1. monoclinic GaIn3Te2Se2 (Pm, monoclinic): B3LYP (remark: doubtful: it includes the strain energy of another functional's geometry) energy of mixing from In3GaSe4 and In3GaTe4 in the R3m structure 7.204 meV/atom